Simulation summary

crystal; case; theory; result
PtCl₂(CO)₂ + AlI₃ → PtClI(CO)₂ + AlClI₂ TS (ligand exchange, gas phase); S = 0 pathway; ωB97X-D3(BJ); "d(Al–Cl) of the forming bond 2.23 Å; Mayer bond order of the forming Al-Cl bond 0.76"
gaseous AlCl(PH3)⁺; doublet, cation of: chloro(phosphine)aluminium; ωB97X-D3(BJ); "Al-Cl internuclear distance 2.057 Å; Al-P internuclear distance 2.476 Å; θ(Cl–Al–P) 102 °"
intermediate in the gas-phase ligand-exchange reaction WOCl₄ + Al(CH₃)₃ → WO(CH₃)Cl₃ + Al(CH₃)₂Cl; S = 0, new bonds formed and old bonds not yet broken; ωB97X-D3(BJ); "Al–Cl distance (bond formed in the reaction) 2.29 Å; Mayer bond order (MBO) of the Al–Cl bond created during the reaction 0.54"
the gas-phase protolysis Al(CH3)2Cl + N2H4 → Al(NH2NH)(CH3)2 + HCl; -; ωB97X-D3(BJ); "reacting Al-Cl bond length in reactant 1 2.11 Å; Al–Cl Mayer bond order in the first reactant (reacting bond) 1.14; Hirshfeld atomic charge on aluminum in reactant 1 0.58 e; length of the hydrogen–nitrogen bond that reacts in the second reactant 1.02 Å; Mayer bond order of the reacting H-N bond in the second reactant 0.99"
intermediate in the gas-phase ligand-exchange reaction InCl₃ + AlH(CH₃)₂ → InHCl₂ + Al(CH₃)₂Cl; S = 0, new bonds formed and old bonds not yet broken; ωB97X-D3(BJ); "Al–Cl distance (bond formed in the reaction) 2.29 Å; Mayer bond order (MBO) of the Al–Cl bond created during the reaction 0.69"
an intermediate of the gas-phase ligand exchange MoCl4 + AlI3 → MoCl3I + AlClI2; triplet, with both the old and the new bonds; ωB97X-D3(BJ); "Al–Cl distance (bond formed in the reaction) 2.19 Å; Mayer bond order (MBO) of the Al–Cl bond created during the reaction 0.82"
product complex (PC) for the ligand exchange SiCl₄(g) + AlI₃(g) → SiCl₃I(g) + AlClI₂(g); spin singlet; ωB97X-D3(BJ); "Al–Cl distance (bond formed in the reaction) 2.10 Å; Mayer bond order (MBO) of the Al–Cl bond created during the reaction 1.18"
precursor complex in the gas-phase ligand metathesis of SiH₂Cl₂ with AlI₃ giving SiH₂ClI and AlClI₂; spin singlet; ωB97X-D3(BJ); "Al–Cl distance (bond formed in the reaction) 2.44 Å; Mayer bond order (MBO) of the Al–Cl bond created during the reaction 0.46"
product complex of the gas-phase ligand exchange TiCl4 + Al(N(CH3)2)3 → Ti(N(CH3)2)Cl3 + Al(N(CH3)2)2Cl; spin singlet; ωB97X-D3(BJ); "Al–Cl distance (bond formed in the reaction) 2.13 Å; Mayer bond order (MBO) of the Al–Cl bond created during the reaction 1.10"
the gas-phase abstraction AlCl3 + H → AlCl2 + HCl; -; ωB97X-D3(BJ); "reacting Al-Cl bond length in reactant 1 2.07 Å; Al–Cl Mayer bond order in the first reactant (reacting bond) 1.27; Hirshfeld atomic charge on aluminum in reactant 1 0.54 e"
product complex (PC) for the ligand exchange RhCl₃(g) + AlH₃(g) → RhHCl₂(g) + AlH₂Cl(g); spin singlet; ωB97X-D3(BJ); "Al–Cl distance (bond formed in the reaction) 2.10 Å; Mayer bond order (MBO) of the Al–Cl bond created during the reaction 1.19"
TS(AlCl₃ + SiH₂Cl₂ → Al(SiHCl₂)Cl₂ + HCl, gas-phase silylation); S = 0 pathway; ωB97X-D3(BJ); "r(Al–Cl) for the bond being broken 2.31 Å; MBO of the breaking Al–Cl bond 0.68; r(H–Si) for the bond being broken 2.02 Å; MBO of the breaking H–Si bond 0.23; d(Al–Si) of the forming bond 2.54 Å; Mayer bond order of the forming Al-Si bond 0.61"
BCl₃ + Al(C₂H₅)₃ → BCl₂CH₂CH₃ + Al(C₂H₅)₂Cl TS (ligand exchange, gas phase); S = 0 pathway; ωB97X-D3(BJ); "d(Al–Cl) of the forming bond 2.49 Å; Mayer bond order of the forming Al-Cl bond 0.33"
gaseous AlCl3(AsH3); name: (arsine)trichloroaluminium; ωB97X-D3(BJ); "distance from central Al to ligand Cl 2.102 Å; Al-As internuclear distance 2.535 Å; θ(As–Al–Cl) 100 °; angle Cl-Al-Cl 117 °"
gaseous [AlCl2(NH2)]2; -; PBE0-D3(BJ); "interatomic distance between the central aluminum atom and the chlorine atom of the ligand 2.100 Å; interatomic distance between the central aluminum atom and the nitrogen atom of the ligand 1.929 Å; partial charge on the central Al from IAO population analysis 1.08 e; Q_Bader of the central Al 2.45 e; central atom–central atom distance 2.764 Å"
gaseous AlCl(OiPr)2; -; PBE0-D3(BJ); "interatomic distance between the central aluminum atom and the chlorine atom of the ligand 2.088 Å; interatomic distance between the central aluminum atom and the oxygen atom of the ligand 1.673 Å; partial charge on the central Al from IAO population analysis 1.30 e; Q_Bader of the central Al 2.48 e"
the transition state of the gas-phase ligand exchange VOCl3 + Al(CH3)3 → VO(CH3)Cl2 + Al(CH3)2Cl; singlet path; ωB97X-D3(BJ); "d(Al–Cl) of the forming bond 3.25 Å; Mayer bond order of the forming Al-Cl bond 0.05"
gaseous AlClBr; name: bromochloroaluminium; ωB97X-D3(BJ); "Al-Cl internuclear distance 2.098 Å; Al-Br internuclear distance 2.255 Å; θ(Br–Al–Cl) 118 °"
product complex (PC) for the ligand exchange RhCl(PF₃)₂(g) + Al(CH₃)₃(g) → Rh(CH₃)(PF₃)₂(g) + Al(CH₃)₂Cl(g); spin singlet; ωB97X-D3(BJ); "Al–Cl distance (bond formed in the reaction) 2.13 Å; Mayer bond order (MBO) of the Al–Cl bond created during the reaction 1.10"
intermediate in the gas-phase ligand-exchange reaction MoOCl₄ + Al(CH₃)₃ → MoO(CH₃)Cl₃ + Al(CH₃)₂Cl; S = 0, new bonds formed and old bonds not yet broken; ωB97X-D3(BJ); "Al–Cl distance (bond formed in the reaction) 2.27 Å; Mayer bond order (MBO) of the Al–Cl bond created during the reaction 0.54"
product complex (PC) for the ligand exchange AlCl₃(g) + Al(C₂H₅)₃(g) → Al(C₂H₅)Cl₂(g) + Al(C₂H₅)₂Cl(g); spin singlet; ωB97X-D3(BJ); "Al–Cl distance (bond broken in the reaction) 2.27 Å; Mayer bond index of the Al-Cl bond that the reaction cleaves 0.68; Al–C distance (bond broken in the reaction) 4.10 Å; Mayer bond index of the Al-C bond that the reaction cleaves 0.00; Al–C distance (bond formed in the reaction) 1.93 Å; Mayer bond order (MBO) of the Al–C bond created during the reaction 1.11"
the product complex of the gas-phase ligand exchange ZrCl4 + AlI3 → ZrCl3I + AlClI2; singlet; ωB97X-D3(BJ); "Al–Cl distance (bond formed in the reaction) 2.18 Å; Mayer bond order (MBO) of the Al–Cl bond created during the reaction 0.86"
gaseous AlCl(SH)⁺; singlet, cation of: chloro(sulfanyl)aluminium; ωB97X-D3(BJ); "Al-Cl internuclear distance 2.001 Å; Al-S internuclear distance 2.096 Å; θ(Cl–Al–S) 179 °"
the product complex of the gas-phase ligand exchange SiCl(CH3)3 + AlH3 → SiH(CH3)3 + AlH2Cl; singlet; ωB97X-D3(BJ); "Al–Cl distance (bond formed in the reaction) 2.13 Å; Mayer bond order (MBO) of the Al–Cl bond created during the reaction 1.04"